Computed values

* scission of the B–O bond in the borosilicate glass model cluster B(OH)2-OSi(OH)3 by aqueous HF2⁻, associative attack at 1 molar etchant, with 2 more water molecules included explicitly: PBE0-D3(BJ)/SMD//B3LYP-D4 (remark: this method missed its lab check) Gibbs energy of the reactant complex relative to the separated reactants (25 °C) -2.1 kJ/mol, Gibbs energy of the first transition state relative to the separated reactants (B-F forms, 25 °C) 44.3 kJ/mol, Gibbs energy of the intermediate relative to the separated reactants (adduct, 25 °C) 2.8 kJ/mol, Gibbs energy of the second transition state relative to the separated reactants (B-O breaks and H transfer, 25 °C) 38.0 kJ/mol, Gibbs energy of the product complex relative to the separated reactants (25 °C) -15.5 kJ/mol
* c-boron phosphide, substitutional H impurity at the P site (H_P), q = -1, S = 1/2, H relaxed off-site, no electron-phonon scattering, defect density 1e20 cm⁻³: PBEsol (partly with r2SCAN force constants) + T-matrix and Boltzmann transport (remark: the same calculation in r2SCAN missed its lab check on dopants that give free carriers; leaves out scattering by the defect's spin or reorientation; from a small supercell, whose images affect the defect strongly) lattice thermal conductivity at 300 K (with only the defect's mass change) 336 W/(m K), lattice thermal conductivity at 300 K (with only the defect's force-constant change) 114 W/(m K)
* NbH2Cl3 + AlH3 → NbH3Cl2 + AlH2Cl (gas-phase ligand exchange): ωB97X-D3(BJ) Nb-Cl distance (reacting bond in the first reactant) 2.30 Å, Nb-Cl Mayer bond order (reacting bond in the first reactant) 1.08, Hirshfeld charge on the Nb in the first reactant 0.67 e, Al-H distance (reacting bond in the second reactant) 1.59 Å, Al-H Mayer bond order (reacting bond in the second reactant) 0.95, Hirshfeld charge on the Al in the second reactant 0.49 e
* bare monoclinic HfO2(001), C atom (bonded to 2 H, C and Ga, and to Hf of the surface) of intact adsorbed GaEt3, coverage 0.95 per nm²: HSE06 ΔSCF on r2SCAN+rVV10 geometries (remark: not checked against measurements; the surface is metastable, as it has a lower form) core-level C 1s binding-energy shift (relative to C bonded to 2 H, C and Ga in gaseous GaEt3) -0.17 eV
* HCOOH* → CHOH* + O* on Rh(211) precovered with 2.8 CH2CHCH2/nm², slab area 1.07 × 10⁻¹⁴ cm² per cell: r2SCAN+rVV10//rev-vdW-DF2 (remark: the same calculation in rev-vdW-DF2 missed its lab check on clean surfaces' barriers; the layer rearranges into a higher form than its reference, and a lower one may exist; the barrier may be too high, as the path starts above the reactants' lowest state; the slab's lower magnetic state isn't used) reverse activation barrier from the separately adsorbed products 0.85 eV
* Ru at the Σ11 (332)[1-10] STGB in fcc Cu, dopant on Cu site, 3.34 dopant atoms/nm²: r2SCAN + Landauer transport (remark: this method missed its lab check on pure metals' clean boundaries; may not be converged) specific resistance added to the clean boundary's 0.217 fΩ m², specific resistance 0.400 fΩ m², mean electron reflection probability 31.0 %, Landauer conductance per area 0.7751 ×10¹⁵ S/m²
* wurtzite AlN with Zn on 8.33% of the cation sites and Ge on 8.33% of the cation sites, stress-free, one quasi-random Al40Zn4Ge4N48 cell, lowest unconstrained path found for polarization reversal in 48 formula units: r2SCAN+rVV10 volume per cation site (at the transition state) 21.48 Å³, c/a ratio (at the transition state) 1.620, calculated band gap (at the transition state) 3.03 eV
* cubic Y2O3 [Ia-3], Cl on O's site, charge -1, spin 1, about C1 symmetry: PBEsol on HSE06 geometries net spin on all the Cl atoms 0.02 electrons, net spin on all the O atoms 0.70 electrons, net spin on all the Y atoms 1.29 electrons
* amorphous GaZnO_x (Ga/Zn = 5/1), Ga atom (bonded to 4 O; 3.61 Å from the defect) at an O vacancy (charge 0; the missing O was bonded to 1 Ga and 2 Zn; nearest metals Ga at 1.5 Å, Zn at 1.6 Å, Zn at 2.5 Å, Ga at 3.2 Å and Ga at 3.5 Å): LAK on r2SCAN geometries (remark: such values missed their lab check; a learned potential made the glass; the sign means little, as η is near 1) quadrupole coupling C_Q of ⁷¹Ga 14.4 MHz
* Al(N(CH3)2)2(dmap) adsorbed on Al-terminated NiAl(100), dmap: 1-dimethylamino-2-propoxide: rev-vdW-DF2 (remark: this method missed its lab check on binding energies) harmonic free energy of adsorption at 10 Pa (200 °C) -1.66 eV, harmonic free energy of adsorption at 10 Pa (300 °C) -1.32 eV, harmonic free energy of adsorption at 10 Pa (400 °C) -0.99 eV
* H interstitial in amorphous In-Al-Zn-O (In:Al:Zn = 3:1:2), E_F − E_CBM = 0, Δμ = 0 with respect to ½H2: hybrid DFT (HSE06) (remark: a learned potential made the glass; not checked against measurements; some of its traps are shallow in r2SCAN, and may ionise in a larger cell) standard deviation over sites of the formation energy (charge -1) 0.32 eV
* the reaction Si3H8* → SiH3SiHSiH3* + H* on Si-terminated Mo3Si(110) precovered with 3.0 CO per nm², 1.35 nm² cell: r2SCAN+rVV10//rev-vdW-DF2 (remark: the same calculation in rev-vdW-DF2 missed its lab check on clean surfaces' barriers; it may split as it lands) activation barrier from the adsorbed reactant 0.43 eV
* 4H-silicon carbide, substitutional P impurity at the Si site next to a substitutional vanadium impurity at the Si site, 4H polytype, +1 charge state, C1 symmetry: DFT (r2SCAN) mean distance from P to 4 C neighbours (for the defect's P) 1.814 Å, net spin moment 1 μB
* hydrogenated amorphous silicon carbide (SiC:H) with 42% H (modelled as Si40C44H60), reaction Si-C + H2S → Si-SH + H-C of one molecule with one Si-C bond, at one 1.86 Å bond picked as typical, with the attacked Si bonded to 1 H and 3 C, and the leaving C to 4 Si at angles of 95°, 104° and 109° to the bond: PBE0-D3(BJ) on r2SCAN+rVV10 geometries (remark: the same calculation in r2SCAN+rVV10 missed its lab check on reaction energies; the glass is a bond-switching model) reaction energy (from the free gas and the empty glass, negative if favourable) 1.30 eV
* CH3CH2O adsorbed on the Mo(110) surface with 2.3 preadsorbed acetylacetonate ligands per nm², 1.75 nm² cell, acac: acetylacetonate: rev-vdW-DF2 (remark: this method missed its lab check on clean surfaces; the layer has a lower arrangement that the search missed) formation energy (against CH4(g), H2O(g) and H2(g)) 0.03 eV
* gallium nitride, Fe–N defect pair (Fe_Ga–N_i), charge -1, spin 3/2, about Cs symmetry, nucleus: N with 3 Ga at 1.91 Å and 1 Fe at 2.10 Å, 2.1 Å from the atom with the most spin: DD-PBE0 on HSE06 geometries isotropic ¹⁴N hyperfine coupling a 6.34 MHz, axial ¹⁴N hyperfine coupling b (A∥ = a + 2b) 0.89 MHz, quadrupole coupling eQVzz/h of ¹⁴N -1.17 MHz, net spin on the atom (in its Voronoi cell) 0.073 electrons
* Zn4SeS3 [P-43m, cubic], substitutional Ba impurity at the Zn site (Ba_Zn), ordered phase of the alloy: DD-RSH-CAM (remark: a further charge may be stable) highest stable charge 1 e, lowest stable charge 0.00 e
* InSb:C (F-43m, N_C = 9.0×10²⁰ cm⁻³, 6.25% of Sb sites), neutral dopant repeated periodically, cell clamped at the dopant-free r2SCAN+rVV10 lattice, SO coupling ignored: LAK on r2SCAN geometries (remark: the same calculation in HSE06 missed its lab check) optical effective mass of the holes 0.430 m_e, unscreened plasma energy 1.70 eV
* Al-site Si with added H close to the a-Al2O3/a-InGaZnO4 interface, in the amorphous Al2O3, 0.9 Å away from interface 1: HISS (remark: one site in one model; the passivant doesn't stay bonded at the defect; not checked against measurements) binding energy (positive if bound) relative to a free H atom (charge +1 before and after) -0.33 eV, binding energy (positive if bound) relative to a free H atom (Fermi level at the VBM of amorphous InGaZnO4) 6.09 eV, binding energy (positive if bound) relative to a free H atom (Fermi level at mid-gap of amorphous InGaZnO4) 4.32 eV, binding energy (positive if bound) relative to a free H atom (Fermi level at the CBM of amorphous InGaZnO4) 2.54 eV
* α-cristobalite SiO2(101) with 4.9 single silanols per nm², reaction O-AlMe2* + Me2NNH2 → O-AlMe(NHNMe2)* + CH4 (co-reactant's ligand exchange; following O-H* + AlMe3 → O-AlMe2* + CH4; the grafted Al is bonded to one O and one OH of the surface), 1.63 nm² cell: transition-state theory on HSE06-D3(BJ)//r2SCAN+rVV10 with a ωB97M-V cluster correction (remark: r2SCAN+rVV10 missed its lab check on barriers) log10 of the rate constant of crossing the barrier in s⁻¹ (from the adsorbed state, 100 °C) -0.1, log10 of the rate constant of crossing the barrier in s⁻¹ (from the adsorbed state, 200 °C) 2.4, log10 of the rate constant of crossing the barrier in s⁻¹ (from the adsorbed state, 300 °C) 4.0, log10 of the rate constant of crossing the barrier in s⁻¹ (from the adsorbed state, 400 °C) 5.2
* amorphous GaZnO_x (Ga/Zn = 1/5), O atom (bonded to 1 Ga and 3 Zn; 3.58 Å from the defect) at interstitial H (charge -1; as a hydroxyl; nearest metals Zn at 2.3 Å, Zn at 2.4 Å, Zn at 2.5 Å, Ga at 2.5 Å and Zn at 2.7 Å): DFT (r2SCAN) (remark: such values missed their lab check; a learned potential made the glass; metals trap two of the electrons, and in HSE06 such forms are almost never as stable as charge +1; includes a lasting rearrangement of the glass) quadrupole coupling C_Q of ¹⁷O 3.58 MHz, field-gradient asymmetry η 0.43
* hexagonal boron nitride, C–Mg defect pair (C_B–Mg_B), at the measured lattice, charge +1, spin 1/2, about C1 symmetry, nucleus: N with 3 B at 1.44 to 1.45 Å, 2.41 Å from the atom with the most spin: r2SCAN on HSE06 geometries (remark: in a test radical the isotropic part was over 25% off the all-electron value) isotropic ¹⁴N hyperfine coupling a 7.46 MHz, axial ¹⁴N hyperfine coupling b (A∥ = a + 2b) 2.38 MHz
* ZnEt2 adsorbed on fluorinated monoclinic ZrO2(001), with 7.5 bridging F per nm², coverage 0.93 per nm², intact: r2SCAN+rVV10 (remark: not checked against measurements) adsorption energy (negative if bound) -1.22 eV
* pentatitanium trisilicide [P63/mcm, hexagonal], diffusion of interstitial Cr: PBEsol on r2SCAN geometries (remark: not checked against measurements) solution energy at the highest saddle (against bulk Cr) 2.47 eV
* alpha-alumina, substitutional Ta impurity at the Al site (Ta_Al), charge +1, spin 1/2, about C1 symmetry, nucleus: O with 3 Al at 1.85 to 1.99 Å and 1 Ta at 2.01 Å, 2.01 Å from the atom with the most spin: r2SCAN on HSE06 geometries (remark: in a test radical the isotropic part was over 25% off the all-electron value) isotropic ¹⁷O hyperfine coupling a -6.05 MHz, axial ¹⁷O hyperfine coupling b (A∥ = a + 2b) -7.46 MHz
* In vacancy near the HfO2/InAs(001) interface with In termination, in InAs, 1.0 Å from HfO2/InAs interface 2, lower cation-terminated InAs(001) face, site coordinated by 2 As and 2 O: hybrid DFT (HSE06) (remark: one site in one model; the defect moves or rebonds away from this site; this method missed its lab check) isotropic In-115 hyperfine coupling of the atom with the most spin (charge state 0) 2909.1 MHz
* BiSbTe3 [P2/m], interstitial Ru, an ordered alloy: r2SCAN+rVV10 with HSE06 band edges (remark: a lower state may be missing; a charge may not be stable; this method missed its lab check) lowest stable charge -2 e
* a-Ga2O3, Ga atom (bonded to 4 O; to 5 O without the defect; 2.28 Å from the defect) at an O vacancy holding two H (charge +2; as one H on metal and a hydroxyl; the missing O was bonded to 3 Ga; nearest metals Ga at 1.8 Å, Ga at 1.9 Å, Ga at 2.3 Å, Ga at 3.0 Å and Ga at 3.7 Å): HSE06 on r2SCAN geometries (remark: such values missed their lab check; a learned potential made the glass) quadrupole coupling C_Q of ⁷¹Ga 10.1 MHz
* amorphous GaZnO_x (Ga/Zn = 1/2), O atom (of a hydroxyl; neighbours Zn at 2.06 Å (which has 4 O), Zn at 2.08 Å (4 O), Zn at 2.08 Å (4 O); H at 0.968 Å; 0.97 Å from the defect) at interstitial H (charge -1; as a hydroxyl; nearest metals Zn at 2.4 Å, Zn at 2.6 Å, Zn at 2.6 Å, Zn at 2.6 Å and Zn at 2.7 Å): r2SCAN ΔSCF (remark: a learned potential made the glass; metals trap two of the electrons, and in HSE06 such forms are almost never as stable as charge +1; includes a lasting rearrangement of the glass; without the cell's charged background, about 0.2 eV higher per unit of positive charge) core-level O 1s binding-energy shift (relative to its element's mean in the defect-free film) 0.98 eV
* niobium carbide [Fm-3m, cubic], vacancy-mediated migration of Pt, occupying the C lattice site, associated with a missing C atom: optB86b-vdW on r2SCAN geometries (remark: not checked against measurements; activation energies built on it missed their lab check) migration barrier (in all three dimensions) 3.10 eV, top of the highest hop in which the guest moves (above the lowest guest-vacancy pair) 2.63 eV
* a-In2O3, O atom (bonded to 4 In; 2.47 Å from the defect) at interstitial H (charge -1; as H on metal; nearest metals In at 1.7 Å, In at 2.2 Å, In at 2.6 Å, In at 2.8 Å and In at 2.9 Å): HSE06 on r2SCAN geometries (remark: such values missed their lab check; a learned potential made the glass; usually not the lowest form at this charge) quadrupole coupling C_Q of ¹⁷O 1.25 MHz
* tetragonal strontium titanate [I4/mcm, tetragonal], substitutional Ni impurity at the Ti site (Ni_Ti), spin state with total moment 0 μB for defect charge 0 and 1 μB for defect charge -1: HISS (remark: one charge is never the lowest (negative U); depends on the cell's size; may include a distortion of the host itself) mass-weighted displacement ΔQ between the charge states (0/-1) 2.32 amu^½ Å, largest displacement of an atom between the charge states (0/-1) 0.23 Å